{"formula": "Y4Rh2Zn5", "sg": "P2/m", "xc": "r2SCAN", "V_zz(Rh) [×10²¹ V/m²]": 11.6, "Rh-site field-gradient asymmetry parameter": 0.81}
{"formula": "Sc6Ge2SbSe3", "sg": "C2/m", "xc": "r2SCAN", "elastic modulus c11 [GPa]": 163, "elastic modulus c12 [GPa]": 34.8, "elastic modulus c13 [GPa]": 34.8, "elastic modulus c22 [GPa]": 142, "elastic modulus c23 [GPa]": 59.1, "elastic modulus c33 [GPa]": 141}
{"formula": "BaSr6Au3", "sg": "P21/m", "xc": "r2SCAN", "Sr–Au nearest-neighbor distance [Å]": 3.11, "Ba–Au nearest-neighbor distance [Å]": 3.82}
{"formula": "W2Mn2Fe2GaAl", "sg": "P-4m2", "xc": "r2SCAN", "W 5d contribution to N(E_F) in states per eV per W atom": 0.21, "Mn 3d contribution to N(E_F) in states per eV per Mn atom": 0.40, "Fe 3d contribution to N(E_F) in states per eV per Fe atom": 0.37, "Ga 4s contribution to N(E_F) in states per eV per Ga atom": 0.008, "Ga 4p contribution to N(E_F) in states per eV per Ga atom": 0.088, "Al 3p contribution to N(E_F) in states per eV per Al atom": 0.11}
{"formula": "Tl2Cr2TiSe6", "sg": "C2/m", "xc": "r2SCAN+rVV10", "effective valence band density of states (300 K) [per cm³]": 1.8e+19, "energy separation to the next valence band of the same spin [eV]": 0.12, "energy offset to the valence-band maximum of the other spin channel [eV]": 0.00}
{"formula": "CaMg30CrO32", "sg": "P4/mmm", "xc": "r2SCAN+U", "E_hull [meV/atom]": 35, "mass density [g/cm^3]": 3.64}
{"formula": "ScZr5Ir6", "sg": "C2/m", "xc": "r2SCAN", "DOS at the Fermi level (SOC included) [per eV per atom]": 0.61, "atomization energy per atom with SOC [eV/atom]": 6.77}
{"formula": "Zr4AuGe", "sg": "P4/mcc", "xc": "r2SCAN", "ratio of absorption cross-section to particle volume for a small sphere suspended in water at wavelengths of 400 to 700 nm [μm²/μm³]": 18, "ratio of absorption cross-section to particle volume for a small sphere suspended in water at wavelengths of 700 to 1350 nm [μm²/μm³]": 5.3}
{"formula": "Ca3Ni4Si4", "sg": "Immm", "xc": "r2SCAN", "width of the photon-energy range with hyperbolic dispersion [eV]": 0.00, "mean interband ε″ (800–2500 nm)": 34}
{"formula": "HfMoFe", "sg": "Imma", "xc": "r2SCAN", "mean Bader atomic volume of hafnium [Å3]": 14.8, "mean Bader atomic volume of molybdenum [Å3]": 19.0, "mean Bader atomic volume of iron [Å3]": 14.8}
{"formula": "Nb7Te12", "sg": "C2/m", "xc": "r2SCAN+rVV10", "volume scaling exponent of the magnetic moment": 2.25, "B [GPa]": 45.9}
{"formula": "CaLaY2Sb4", "sg": "P2/m", "xc": "r2SCAN+rVV10", "Re(ε) at 633 nm": 4.9, "Im(ε) at 633 nm": 7.6}
{"formula": "HfNi2Pd", "sg": "P4/mmm", "xc": "r2SCAN", "R(450 nm) [%]": 59, "R(550 nm) [%]": 63, "R(633 nm) [%]": 62, "R(650 nm) [%]": 62}
{"formula": "RbScGeTe3", "sg": "P21/m", "xc": "r2SCAN+SOC", "spin splitting ΔE_VB [meV]": 0.00, "linear spin-splitting coefficient for holes [eV Å]": 0.00, "spin splitting Δ_CB [meV]": 0.00, "spin-splitting coefficient α_CB [eV Å]": 0.00}
{"formula": "CuCrZrS4", "sg": "P2/m", "xc": "r2SCAN", "elastic modulus c11 [GPa]": 113, "elastic modulus c12 [GPa]": 42.3, "elastic modulus c13 [GPa]": 45.5, "elastic modulus c22 [GPa]": 156, "elastic modulus c23 [GPa]": 45.2, "elastic modulus c33 [GPa]": 149}
{"formula": "AgAuSnSe4", "sg": "Imma", "xc": "r2SCAN+rVV10", "mean interband ε″ (800–2500 nm)": 16}
{"formula": "Sc6NS2", "sg": "P21/c", "xc": "r2SCAN", "interband part of Im ε(ω) at a photon energy of 0.5 eV": 46, "interband part of Im ε(ω) at a photon energy of 0.75 eV": 29, "interband part of Im ε(ω) at a photon energy of 1 eV": 24, "interband part of Im ε(ω) at a photon energy of 1.25 eV": 21, "interband part of Im ε(ω) at a photon energy of 1.5 eV": 16, "interband part of Im ε(ω) at a photon energy of 2 eV": 11}
{"formula": "KSrBr3", "sg": "R-3", "xc": "r2SCAN+rVV10", "E_hull [meV/atom]": 47, "E_coh [eV/atom]": 3.68, "mass density [g/cm^3]": 3.19}
{"formula": "AgBi", "sg": "P63/mmc", "xc": "r2SCAN+rVV10", "R(450 nm) [%]": 68, "R(550 nm) [%]": 63, "R(633 nm) [%]": 75, "R(650 nm) [%]": 77}
{"formula": "La3YCu2O8", "sg": "P4mm", "xc": "r2SCAN", "volume [Å³/atom]": 13.8}
{"formula": "Rh4Sn5", "sg": "Fmmm", "xc": "r2SCAN", "perceptual lightness L*": 80, "a*": 0.00, "b* value": 6, "C*": 6}
{"formula": "DyBCO (Dy-123)", "xc": "HSE06", "remark": "4f moments left out", "maximum absolute site-projected moment within Cu spheres [Bohr magnetons]": 0.68}
{"formula": "Cd2FeNpO6", "sg": "P-1", "xc": "r2SCAN+U", "volume magnetization μ_0M [T]": 0.45}
{"formula": "Y4SiCBi", "sg": "Cmcm", "xc": "r2SCAN", "interband part of Im ε(ω) at a photon energy of 3 eV": 12, "interband part of Im ε(ω) at a photon energy of 5 eV": 9.0}
{"formula": "Ta2FeRuAs2", "sg": "Pm", "xc": "r2SCAN", "computed bandgap [eV]": 0.86}
{"formula": "Pd3Pt7", "sg": "C2/m", "xc": "r2SCAN", "smallest palladium–palladium separation d_min [Å]": 2.76, "Pd–Pt nearest-neighbor distance [Å]": 2.76, "smallest platinum–platinum separation d_min [Å]": 2.77}
{"formula": "Ba2Pd3Zn5", "sg": "Ibam", "xc": "r2SCAN", "barium 5p occupation number per atom": 6.0, "centroid of the occupied Ba 5p PDOS (E_F = 0) [eV]": -13.57, "palladium 4d occupation number per atom": 9.7, "centroid of the occupied Pd 4d PDOS (E_F = 0) [eV]": -2.94, "zinc 3d occupation number per atom": 10, "centroid of the occupied Zn 3d PDOS (E_F = 0) [eV]": -7.37}
{"formula": "K3VCl6", "sg": "P21/c", "xc": "HSE06", "computed direct gap E_g^dir [eV]": 3.11}
{"formula": "YbB2C", "sg": "P42/mbc", "xc": "r2SCAN", "centroid of the occupied C 2p PDOS (E_F = 0) [eV]": -4.82}
{"formula": "IrSe2F", "sg": "P3m1", "xc": "r2SCAN+rVV10 shifted to the HSE06 gap", "RI (long-wavelength limit)": 3.03, "high-frequency dielectric constant": 9.15, "real refractive index (589 nm)": 3.58, "optical birefringence (λ → ∞)": 0.678, "birefringence at 589 nm": 1.059, "photon energy hν at the 1 per micron onset of direct absorption [eV]": 2.46}
{"formula": "La2OsO5", "sg": "I4/m", "xc": "HSE06", "computed bandgap [eV]": 1.94}
{"formula": "TiIBr2", "sg": "Amm2", "xc": "HSE06", "computed bandgap [eV]": 2.32}